Computed values

DD-PBE0 run on interstitial H in amorphous In-Sn oxide (In:Sn = 5:1), 155-atom sample no. 3, Fermi level at the conduction band minimum, against ½H2 (remark: a learned potential made the glass; not checked against measurements; includes a lasting rearrangement of the glass) finished: formation energy at the most stable site (charge -1, as a hydroxyl beside two trapped electrons) = -0.30 eV